Simulation summary

| Compound | Case | Functional | Intrinsic atomic orbital charge on the central Ge [e] | Intrinsic atomic orbital charge on the leaving Si [e] | Ge-O Wiberg bond order (forming bond) |
|---|---|---|---|---|---|
| fourth transition state in the aqueous oxidation of the Ge-Si bond of GeH2(SiH3)-SiH3 (a cluster model of SiGe) by H2O2 with F⁻ | 3 further explicit waters, etchant at 1 mol/L, its parts already together, multistep oxidation; at this point: Ge-O forms, O-O breaks and H transfer | ωB97M-V/SMD//B3LYP-D4 | -0.37 | 1.06 | 0.16 |